DFT results

A neutral vacant germanium site (Va_Ge) (site 2 of 4) in monoclinic Co₃NiGe₈ (space group C2, monoclinic) (36-atom supercell) was studied in r2SCAN+rVV10, where its DOS within ~0.4 eV of EF equals 0.401 states/eV per atom.

Antimony replacing tin (Sb_Sn) (next to 1 S, 3 Se and 2 Te) in orthorhombic Sn₂SSe₂Te (space group Imm2, orthorhombic) (1 in every 12 substituted) was studied in DFT (LDA), where its DOS within ~0.4 eV of EF equals 0.252 states/eV per atom.

A neutral bismuth-on-scandium antisite (Bi_Sc) in orthorhombic Sc₂WBiO₈ (space group Cmmm, orthorhombic) (24-atom supercell) was studied in optB88-vdW, where its DOS within ~0.4 eV of EF equals 0.072 states/eV per atom.

Within HSE12s, hexagonal TiAl₂ (space group P6₃/mmc, hexagonal) is found to have a DOS within ~0.4 eV of EF of 0.288 states/eV per atom.

Within DFT (r2SCAN), a neutral boron interstitial (Bᵢ) in orthorhombic La₂Au₃Al₄Si₂ (space group Cmmm, orthorhombic) (33-atom supercell) is found to have a DOS within ~0.4 eV of EF of 0.310 states/eV per atom.

Within DFT-PBEsol, cobalt replacing nickel (Co_Ni) in tetragonal Cu₂NiAsS₄ (space group I-42m, tetragonal) (1 in every 4 substituted) is found to have a DOS within ~0.4 eV of EF of 0.562 states/eV per atom, a near-EF spin polarization of -2.79 %, a net spin magnetisation per cell of 1.097 μ_B and a largest on-site spin moment of 0.967 μ_B.

Within DFT (LDA), a neutral lanthanum-on-calcium antisite (La_Ca) in monoclinic CaLaN₄ (space group C2, monoclinic) (24-atom supercell) is found to have a DOS within ~0.4 eV of EF of 0.438 states/eV per atom.

A neutral vacant cobalt site (Va_Co) in cubic CoHfF₆ (space group Fm-3m, cubic) (32-atom supercell) was studied in DFT (r2SCAN) (remark: doubtful), where its DOS within ~0.4 eV of EF equals 0.381 states/eV per atom.

A neutral antimony-on-vanadium antisite (Sb_V) in tetragonal NbVGe₂Sb₂ (space group P4mm, tetragonal) (24-atom supercell) was studied in r2SCAN+D3(BJ), where its DOS within ~0.4 eV of EF equals 0.396 states/eV per atom.

monoclinic Lu₄AlGa₃C₄ (space group Cm, monoclinic) was studied in DFT-PBEsol, where its DOS within ~0.4 eV of EF equals 0.129 states/eV per atom, its G_Hill equals 89.76 GPa, its Hill-averaged Young's modulus equals 213.9 GPa, its maximum phonon frequency at Γ (simulation cell) equals 668.8 1/cm, its ΔH_mix relative to LuAlC (Cmcm) and LuGaC (Cmcm) equals -1.524 meV per atom and its Poisson's ratio (Hill) equals 0.191.

Within mBEEF, NbCo4Al5 (space group P4/mmm) is found to have a DOS within ~0.4 eV of EF of 0.480 states/eV per atom.

Within r2SCAN-L, a neutral V vacancy in Ta2Nb3VC3 (space group P3m1) (36-atom cell) is found to have a DOS within ~0.4 eV of EF of 0.474 states/eV per atom.

Within r2SCAN+rVV10, Cd substituting for V in VTaO4 (space group I-4m2) (1 in 5) is found to have a DOS within ~0.4 eV of EF of 0.143 states/eV per atom, a near-EF spin polarization of 94.64 %, a net spin magnetisation per cell of 7 μ_B and a largest on-site spin moment of 1.428 μ_B.

Antimony replacing arsenic (Sb_As) (site 1 of 2) in a sheet of As₃Se₄ (1 in every 12 substituted) was studied in hybrid DFT (HSE06) (remark: doubtful), where its DOS within ~0.4 eV of EF equals 0.325 states/eV per atom.

Within rVV10, fluorine replacing sulfur (F_S) (site 3 of 6) in trigonal HfTaSnS₆ (space group P3m1, trigonal) (1 in every 24 substituted) is found to have a DOS within ~0.4 eV of EF of 0.350 states/eV per atom.

Within DFT-PBEsol, orthorhombic Sr₂Rh₅Sb₄ (space group Fmmm, orthorhombic) is found to have a DOS within ~0.4 eV of EF of 0.544 states/eV per atom.

Within DFT (r2SCAN), triclinic Hf₇ZrN₈ (space group P-1, triclinic) is found to have a DOS within ~0.4 eV of EF of 0.306 states/eV per atom.

Within hybrid DFT (HSE06), silicon replacing antimony (Si_Sb) in rhombohedral Ba₃SbO₆ (space group R-3, rhombohedral) (1 in every 4 substituted) is found to have a DOS within ~0.4 eV of EF of 0.560 states/eV per atom.

tetragonal Pd₂CuIn (space group P4/mmm, tetragonal) was studied in DFT-PBEsol, where its DOS within ~0.4 eV of EF equals 0.247 states/eV per atom.

A neutral vacant nickel site (Va_Ni) (next to 3 As) in hexagonal La₂Ni₂AsP (space group P-6m2, hexagonal) (24-atom supercell) was studied in DFT (r2SCAN), where its DOS within ~0.4 eV of EF equals 0.477 states/eV per atom.

V substituting for Hf in HfNb3WC5 (space group R3m) (1 in 4) was studied in r2SCAN+D3(BJ)-ATM+SOC (remark: doubtful: the cells may differ in a second way, such as a distortion that only some of them made, so their differences needn't come from the stated change), where its DOS within ~0.4 eV of EF equals 0.351 states/eV per atom.

Within hybrid DFT (HSE06), trigonal Ag₃In₄Sn (space group P3m1, trigonal) (remark: doubtful) is found to have a DOS within ~0.4 eV of EF of 0.326 states/eV per atom.

Within SCAN+rVV10, a neutral Sb interstitial in SrPdSb (space group P63/mmc) (24-atom cell) (remark: doubtful) is found to have a DOS within ~0.4 eV of EF of 0.349 states/eV per atom.

Tin replacing antimony (Sn_Sb) (site 1 of 3) in orthorhombic Ba₂AgZn₃Sb₄ (space group C222, orthorhombic) (1 in every 12 substituted) was studied in DFT (r2SCAN), where its DOS within ~0.4 eV of EF equals 0.224 states/eV per atom.

Ruthenium replacing iron (Ru_Fe) in cubic ScMnFe₄ (space group F-43m, cubic) (1 in every 16 substituted) was studied in DFT-PBEsol, where its DOS within ~0.4 eV of EF equals 1.029 states/eV per atom, its near-EF spin polarization equals 24.88 %, its net spin magnetisation per cell equals 37.63 μ_B and its largest on-site spin moment equals 3.283 μ_B.

Within DFT-PBEsol, molybdenum replacing niobium (Mo_Nb) (site 2 of 2) in trigonal HfNb₂V₃N₆ (space group P3m1, trigonal) (1 in every 8 substituted) is found to have a DOS within ~0.4 eV of EF of 0.377 states/eV per atom.

Within N12-SX, trigonal Ti₂MoAl₈Ni (space group P3m1, trigonal) is found to have a DOS within ~0.4 eV of EF of 0.381 states/eV per atom.

Within AM05, a neutral hydrogen interstitial (Hᵢ) in orthorhombic Sc₃SiS₂ (space group Immm, orthorhombic) (30-atom supercell) is found to have a DOS within ~0.4 eV of EF of 0.342 states/eV per atom.

monoclinic Mg₂RuCoSb₂ (space group C2/c, monoclinic) was studied in DFT (r2SCAN), where its DOS within ~0.4 eV of EF equals 0.499 states/eV per atom, its near-EF spin polarization equals 2.69 % and its largest on-site spin moment equals 0.916 μ_B.

A neutral vacant silicon site (Va_Si) (site 8 of 15) in trigonal SnSi₁₅ (space group P3m1, trigonal) (64-atom supercell) was studied in HISS, where its DOS within ~0.4 eV of EF equals 0.050 states/eV per atom.

A neutral vacant palladium site (Va_Pd) (site 4 of 5) in tetragonal Mg₃Pd₁₂Ga (space group P4/mmm, tetragonal) (32-atom supercell) was studied in hybrid DFT (HSE06), where its DOS within ~0.4 eV of EF equals 0.589 states/eV per atom.

Antimony replacing silicon (Sb_Si) (4-fold site) in orthorhombic Ca₂Ni₄AlSi₃ (space group C222, orthorhombic) (1 in every 9 substituted) was studied in DFT-PBEsol, where its DOS within ~0.4 eV of EF equals 0.596 states/eV per atom.